We ran r2SCAN on Ba2HfZrN4 (P4mm) and found that its largest linear electro-optic coefficient is 1.69 pm/V, its (n³r)_max is 29.1 pm/V and its largest electro-optic n³r normalised to the permittivity along the field is 0.94 pm/V.

We ran r2SCAN on cubic Ag₃SeO₄F (P4̄3m, No. 215) and found that its largest linear electro-optic coefficient is 0.66 pm/V, its (n³r)_max is 5.26 pm/V, its largest electro-optic n³r normalised to the permittivity along the field is 0.57 pm/V and its index of refraction is 1.998.

We ran r2SCAN and r2SCAN+rVV10 on triclinic AlInZnTe₂Se₂ (P1, No. 1) and found that its largest linear electro-optic coefficient is 6.01 pm/V, its (n³r)_max is 117 pm/V and its largest electro-optic n³r normalised to the permittivity along the field is 11.2 pm/V.

We ran r2SCAN on rhombohedral Ga₂CaAs₂O₇ (R32, No. 155) and found that its largest linear electro-optic coefficient is 1.83 pm/V, its (n³r)_max is 11.0 pm/V and its largest electro-optic n³r normalised to the permittivity along the field is 0.97 pm/V.